amorphous indium-zinc oxide (2:1 In:Zn), O atom (bonded to 2 In and 2 Zn at 2.06 to 2.16 Å), pristine, quenched model 5 | LAK on r²SCAN geometries (remark: such values missed their lab check; a learned potential made the glass) | quadrupole coupling C_Q of ¹⁷O -1.66 MHz
α-Al2O3(0001) chlorinated to 5.1 terminal Cl and 5.1 bridging OH per nm², surface O atom (bonded to 3 Al, and to Hf of the adsorbate; 2.4 Å below the adsorbate-free surface's top heavy atom) beside the adsorbed product of the step O-H* + Hf(NEtMe)4 → O-Hf(NEtMe)3* + HNEtMe, coverage = 0.73/nm2 | r²SCAN+rVV10 (remark: the product may have lower forms) | shortest bond length O-Al 1.78 Å | longest bond length O-Al 2.26 Å | bond length O-Hf (to the adsorbate) 2.55 Å
InGaZnO4 (amorphous, low density, 5.53 g/cm³), O atom (bonded to 2 In and 2 Zn; 3.53 Å from the defect) at an O vacancy with one H 2.7 Å away (charge -1; as H on metal; the missing O was bonded to 1 Ga and 2 Zn; the metals nearest to the vacant site are Ga at 1.4 Å, Zn at 1.8 Å, Ga at 2.9 Å, Zn at 3.4 Å and Ga at 3.7 Å) | LAK on r²SCAN geometries (remark: such values missed their lab check; a learned potential made the glass; metals trap two of the electrons, and in HSE06 such forms are almost never as stable as charge +1) | quadrupole coupling C_Q of ¹⁷O -3.14 MHz
Ni3Si (space group Pm-3m), Ru on Si's site, rich limits set by the pure elements or spontaneous vacancies, ignoring other compounds | optB86b-vdW on r²SCAN geometries (remark: not checked against measurements) | solution energy (Ni-rich, Ru from bulk Ru) 1.32 eV | solution energy (Si-rich, Ru from bulk Ru) 3.13 eV
hydrogenated amorphous silicon carbide (SiC:H) with 42% H (modelled as Si40C44H60), reaction Si-Si + CH3OH → Si-OCH3 + H-Si of one molecule with one Si-Si bond, at one 2.47 Å bond picked as typical, with the attacked Si bonded to 3 C and 1 Si, and the leaving Si to 3 C and 1 Si at angles of 101°, 110° and 119° to the bond | r²SCAN on r²SCAN+rVV10 geometries (remark: barely checked against measurements; the glass is a bond-switching model; probably about 0.2 eV too low, to judge by coupled cluster on molecules) | transition-state energy (relative to the free gas and the empty glass) 3.20 eV | activation barrier (from the molecule's lowest state beside the bond) 0.79 eV
TaN (space group P-6m2, #187), point defect Mg_i | PBEsol on r²SCAN geometries (remark: not checked against measurements) | solution energy (against bulk Mg) 10.06 eV
beta-Ga2O3 (space group C2/m), interstitial Fe, charge +3, 5 unpaired electrons, no free-carrier scattering, 1e20 defects/cm³, averaged over directions | r²SCAN + T-matrix and Boltzmann transport (remark: this method missed its lab check on dopants that give free carriers; the defect's scattering is probably a little low; leaves out scattering by the defect's spin or reorientation; probably a little high, from the phonon mesh) | reduction of the lattice thermal conductivity at 300 K 36 % | added thermal resistivity at 300 K 30 m K/kW
Al–Cl bond cleavage in surface-bound Al(N(CH3)2)2Cl, giving adsorbed Al(N(CH3)2)2 and adsorbed Cl, on Al-terminated D023 ZrAl3(110) | harmonic transition-state theory on optB88-vdW//rev-vdW-DF2 (remark: the same calculation in rev-vdW-DF2 missed its lab check on barriers) | log10 of the forward rate constant in s⁻¹ (200 °C) 9.6 | log10 of the forward rate constant in s⁻¹ (300 °C) 10.2 | log10 of the forward rate constant in s⁻¹ (400 °C) 10.6 | log10 of the backward rate constant in s⁻¹ (300 °C, per site at unit coverages) 10.5 | log10 of the reaction probability per collision from the gas (300 °C) 0.0
AlN (0001) face with adsorbed fluorine (F/top-layer Al atomic ratio = 0.75), C atom (bonded to H, N and C; C-N 1.35 Å, C-C 1.37 Å) of intact adsorbed pyridine, coverage = 1.00/nm2 | r²SCAN ΔSCF on r²SCAN+rVV10 geometries (remark: not checked against measurements; the slab has an unscreened polarization field; a bond of the surface opens) | core-level C 1s binding-energy shift (relative to C bonded to H, N and C in gaseous pyridine) 0.52 eV | initial-state part of the C 1s shift (relative to C bonded to H, N and C in gaseous pyridine) 1.95 eV | final-state (screening) part of the C 1s shift (relative to C bonded to H, N and C in gaseous pyridine) -1.43 eV
gaseous NiCl2(tmeda)⁺, quartet, cation of: dichloro(tetramethylethylenediamine)nickel | ωB97X-D3(BJ) (remark: a ground state's spin is unsure) | Hirshfeld charge on the Ni atom 0.37 e | Hirshfeld charge on each Cl atom -0.12 e | Hirshfeld charge on the tetramethylethylenediamine ligand 0.86 e | Hirshfeld spin population on the Ni atom 1.90 | Hirshfeld spin population on each Cl atom 0.36 | Hirshfeld spin population on the tetramethylethylenediamine ligand 0.38
the reactant complex of the gas-phase reaction Hf(CH3O)(MeCp)2(CH3) + cyclo[OSiH2OSiH2OSiH2] → Hf(OSiH2OSiH2OSiH2OCH3)(MeCp)2(CH3), singlet; second reactant: a molecular model of a siloxane ring of three Si; surface modeled: silica | ωB97X-D3(BJ) | Hf-O distance (bond that the reaction breaks) 2.16 Å | Hf-O Mayer bond order (bond that the reaction breaks) 0.47 | Si-O distance (bond that the reaction breaks) 1.73 Å | Si-O Mayer bond order (bond that the reaction breaks) 0.80 | Hf-O distance (bond that the reaction forms) 2.39 Å | Hf-O Mayer bond order (bond that the reaction forms) 0.23
hydroxylated m-HfO2(-111) (2.3 terminal OH and 2.3 μ-OH per nm²), band of the O-H stretch of weakly hydrogen-bonded OH bonded to Hf (one mode per cell) at the reacting site after the step O-H* + RuCp2 → O-Ru(C5H5)* + CpH, 1.3 nm² surface cell | GGA-PBEsol (remark: the product may have lower forms) | mean length of the stretching bonds 0.977 Å